formula; space group; theory; result
(NH4)2Mg(SO4)2·6H2O; P21/c; r²SCAN+rVV10; "N 2p electron count per atom (filled states) 4.2; centroid of the occupied N 2p PDOS (E_VBM = 0) -6.47 eV; H 1s electron count per atom (filled states) 0.4; centroid of the occupied H 1s PDOS (E_VBM = 0) -6.68 eV; S 3p electron count per atom (filled states) 1.2; centroid of the occupied S 3p PDOS (E_VBM = 0) -5.55 eV"
CaCdCl4; P2/m, #10; r²SCAN+rVV10; "Cd 4d electron count per atom (filled states) 10; centroid of the occupied Cd 4d PDOS (E_VBM = 0) -6.30 eV; Cl 3p electron count per atom (filled states) 5.7; centroid of the occupied Cl 3p PDOS (E_VBM = 0) -1.20 eV"
La2Mg6Ga3; P-62m; r2SCAN; "La 5d electron count per atom (filled states) 2.3; occupied La 5d band center relative to the Fermi level -1.52 eV; La 4f electron count per atom (filled states) 0.1; occupied La 4f band center relative to the Fermi level -0.93 eV; Ga 4s electron count per atom (filled states) 1.5; occupied Ga 4s band center relative to the Fermi level -6.11 eV"
La21Mn8C12Sb7; Fm-3m, #225; r2SCAN; "La 5d electron count per atom (filled states) 2.1; La 4f electron count per atom (filled states) 0.2; occupied La 4f band center relative to the Fermi level -1.86 eV; Mn 3d electron count per atom (filled states) 5.6; occupied Mn 3d band center relative to the Fermi level -2.67 eV; C 2p electron count per atom (filled states) 3.2"
Rb2SnF6 (rubidium hexafluorostannate); P-3m1, #164; r2SCAN; "Rb 4p electron count per atom (filled states) 6.0; centroid of the occupied Rb 4p PDOS (E_VBM = 0) -6.21 eV; Sn 5s electron count per atom (filled states) 0.5; centroid of the occupied Sn 5s PDOS (E_VBM = 0) -4.69 eV; Sn 5p electron count per atom (filled states) 0.7; centroid of the occupied Sn 5p PDOS (E_VBM = 0) -2.45 eV"
Sr4Pt3Ge; Pmm2, #25; r2SCAN; "Pt 5d electron count per atom (filled states) 9.4; occupied Pt 5d band center relative to the Fermi level -2.70 eV; Ge 4s electron count per atom (filled states) 1.7; occupied Ge 4s band center relative to the Fermi level -8.44 eV; Ge 4p electron count per atom (filled states) 3.6; occupied Ge 4p band center relative to the Fermi level -2.21 eV"
Rb2KLaBr6; P21/c; r²SCAN+rVV10; "Rb 4p electron count per atom (filled states) 6.0; centroid of the occupied Rb 4p PDOS (E_VBM = 0) -8.74 eV; K 3p electron count per atom (filled states) 6.0; centroid of the occupied K 3p PDOS (E_VBM = 0) -11.39 eV; La 5d electron count per atom (filled states) 1.6; La 4f electron count per atom (filled states) 0.2"
Pr2HfS5; Pnma; r2SCAN; "Pr 5d electron count per atom (filled states) 1.8; Hf 5d electron count per atom (filled states) 2.5; S 3p electron count per atom (filled states) 4.7; centroid of the occupied S 3p PDOS (E_VBM = 0) -2.50 eV"
La2Ag3ZnGa4; P-4m2, #115; r2SCAN; "La 5d electron count per atom (filled states) 2.1; occupied La 5d band center relative to the Fermi level -2.09 eV; La 4f electron count per atom (filled states) 0.1; occupied La 4f band center relative to the Fermi level -1.55 eV; Ag 4d electron count per atom (filled states) 9.7; occupied Ag 4d band center relative to the Fermi level -5.36 eV"
BaHg2F8; I422, #97; r2SCAN; "Ba 5p electron count per atom (filled states) 6.0; centroid of the occupied Ba 5p PDOS (E_VBM = 0) -9.36 eV; Hg 5d electron count per atom (filled states) 9.5; centroid of the occupied Hg 5d PDOS (E_VBM = 0) -5.15 eV; F 2p electron count per atom (filled states) 5.6; centroid of the occupied F 2p PDOS (E_VBM = 0) -2.26 eV"
Y6Pt2Te3S; C2/m, #12; r²SCAN+rVV10; "Te 5p electron count per atom (filled states) 4.6; occupied Te 5p band center relative to the Fermi level -3.71 eV; S 3p electron count per atom (filled states) 4.8; occupied S 3p band center relative to the Fermi level -4.86 eV"
La3P2O; Pnma, #62; r2SCAN; "La 5d electron count per atom (filled states) 1.7; occupied La 5d band center relative to the Fermi level -3.23 eV; La 4f electron count per atom (filled states) 0.2; occupied La 4f band center relative to the Fermi level -2.87 eV; P 3p electron count per atom (filled states) 3.9; occupied P 3p band center relative to the Fermi level -2.56 eV"
CsEuFeO3; Cmcm; r²SCAN+U; "Cs 5p electron count per atom (filled states) 5.9; occupied Cs 5p band center relative to the Fermi level -10.02 eV; Eu 5d electron count per atom (filled states) 1.1; occupied Eu 5d band center relative to the Fermi level -4.60 eV; Eu 4f electron count per atom (filled states) 6.6; occupied Eu 4f band center relative to the Fermi level -0.45 eV"
VFeSb; F-43m; r2SCAN; "Sb 5p electron count per atom (filled states) 3.8; occupied Sb 5p band center relative to the Fermi level -4.02 eV"
Sr3Pt4As4; Immm; r2SCAN; "Pt 5d electron count per atom (filled states) 9.1; occupied Pt 5d band center relative to the Fermi level -3.44 eV; As 4s electron count per atom (filled states) 1.7; occupied As 4s band center relative to the Fermi level -11.42 eV; As 4p electron count per atom (filled states) 3.9; occupied As 4p band center relative to the Fermi level -3.74 eV"
MnCu4Au; F-43m, #216; r2SCAN; "Mn 3d electron count per atom (filled states) 5.5; occupied Mn 3d band center relative to the Fermi level -3.51 eV; Cu 3d electron count per atom (filled states) 9.8; occupied Cu 3d band center relative to the Fermi level -3.07 eV; Au 5d electron count per atom (filled states) 9.7; occupied Au 5d band center relative to the Fermi level -4.93 eV"
CaCo(PO4)2; C2/m; r²SCAN+U; "Co 3d electron count per atom (filled states) 6.7; occupied Co 3d band center relative to the Fermi level -4.77 eV; P 3p electron count per atom (filled states) 1.0; occupied P 3p band center relative to the Fermi level -4.96 eV; O 2p electron count per atom (filled states) 5.0; occupied O 2p band center relative to the Fermi level -2.86 eV"
LuHCl; R-3m, #166; r²SCAN+rVV10; "Cl 3p electron count per atom (filled states) 5.3; occupied Cl 3p band center relative to the Fermi level -6.80 eV"
Mg2TiRh3; P4/mmm, #123; r2SCAN; "Ti 3d electron count per atom (filled states) 2.7; occupied Ti 3d band center relative to the Fermi level -2.80 eV; Rh 4d electron count per atom (filled states) 8.6; occupied Rh 4d band center relative to the Fermi level -2.49 eV"
PdSCl2; P-1, #2; r²SCAN+rVV10; "Pd 4d electron count per atom (filled states) 8.8; centroid of the occupied Pd 4d PDOS (E_VBM = 0) -2.18 eV; S 3p electron count per atom (filled states) 4.0; centroid of the occupied S 3p PDOS (E_VBM = 0) -4.05 eV; Cl 3p electron count per atom (filled states) 5.3; centroid of the occupied Cl 3p PDOS (E_VBM = 0) -2.98 eV"
T-lanthanum cuprate; I4/mmm, #139; r2SCAN; "O 2p electron count per atom (filled states) 4.9; centroid of the occupied O 2p PDOS (E_VBM = 0) -3.26 eV"
MgSb2H2F14; Pnma, #62; r2SCAN; "F 2p electron count per atom (filled states) 5.6; centroid of the occupied F 2p PDOS (E_VBM = 0) -1.69 eV"
Zr3Ru4Sb; R-3m, #166; r2SCAN; "Zr 4d electron count per atom (filled states) 2.9; occupied Zr 4d band center relative to the Fermi level -3.32 eV; Ru 4d electron count per atom (filled states) 7.5; occupied Ru 4d band center relative to the Fermi level -3.01 eV; Sb 5s electron count per atom (filled states) 1.4; occupied Sb 5s band center relative to the Fermi level -11.41 eV"
Ba2Cu2SeSF2; P4mm, #99; r2SCAN; "Ba 5p electron count per atom (filled states) 5.9; centroid of the occupied Ba 5p PDOS (E_VBM = 0) -12.99 eV; Cu 3d electron count per atom (filled states) 9.8; centroid of the occupied Cu 3d PDOS (E_VBM = 0) -1.90 eV; Se 4p electron count per atom (filled states) 5.1; centroid of the occupied Se 4p PDOS (E_VBM = 0) -3.27 eV"
PdSi3As2; P1, #1; r2SCAN; "Pd 4d electron count per atom (filled states) 9.1; occupied Pd 4d band center relative to the Fermi level -4.31 eV; Si 3p electron count per atom (filled states) 2.6; occupied Si 3p band center relative to the Fermi level -3.87 eV; As 4s electron count per atom (filled states) 1.6; occupied As 4s band center relative to the Fermi level -11.36 eV"
Sr2Pd4GaAs3; P-4m2, #115; r2SCAN; "As 4s electron count per atom (filled states) 1.7; occupied As 4s band center relative to the Fermi level -11.41 eV; As 4p electron count per atom (filled states) 3.8; occupied As 4p band center relative to the Fermi level -3.55 eV"
C5H6ClNO4S2; P21/c, #14; r²SCAN+rVV10; "C 2p electron count per atom (filled states) 2.3; centroid of the occupied C 2p PDOS (E_VBM = 0) -4.83 eV; H 1s electron count per atom (filled states) 0.7; centroid of the occupied H 1s PDOS (E_VBM = 0) -4.77 eV; O 2p electron count per atom (filled states) 4.5; centroid of the occupied O 2p PDOS (E_VBM = 0) -3.44 eV"
Sr3Rh4As4; Pmmm, #47; r2SCAN; "Rh 4d electron count per atom (filled states) 8.5; occupied Rh 4d band center relative to the Fermi level -2.23 eV; As 4s electron count per atom (filled states) 1.7; occupied As 4s band center relative to the Fermi level -11.39 eV; As 4p electron count per atom (filled states) 3.8; occupied As 4p band center relative to the Fermi level -3.52 eV"
KSrAs; Pnma; r²SCAN+rVV10; "K 3p electron count per atom (filled states) 6.0; centroid of the occupied K 3p PDOS (E_VBM = 0) -14.28 eV; As 4s electron count per atom (filled states) 1.8; centroid of the occupied As 4s PDOS (E_VBM = 0) -8.57 eV; As 4p electron count per atom (filled states) 4.9; centroid of the occupied As 4p PDOS (E_VBM = 0) -0.49 eV"
MgAg2ZnIn; P3m1, #156; r2SCAN; "In 5p electron count per atom (filled states) 2.9; occupied In 5p band center relative to the Fermi level -2.68 eV"
K2Cd(SeCN)4·2H2O; C2/c, #15; r²SCAN+rVV10; "O 2p electron count per atom (filled states) 5.0; centroid of the occupied O 2p PDOS (E_VBM = 0) -4.53 eV; N 2p electron count per atom (filled states) 3.6; centroid of the occupied N 2p PDOS (E_VBM = 0) -3.38 eV; H 1s electron count per atom (filled states) 0.4; centroid of the occupied H 1s PDOS (E_VBM = 0) -7.60 eV"
LaNb6Sn5; R-3m, #166; r2SCAN; "La 5d electron count per atom (filled states) 2.4; occupied La 5d band center relative to the Fermi level -2.11 eV; La 4f electron count per atom (filled states) 0.1; occupied La 4f band center relative to the Fermi level -1.60 eV; Nb 4d electron count per atom (filled states) 4.3; occupied Nb 4d band center relative to the Fermi level -1.82 eV"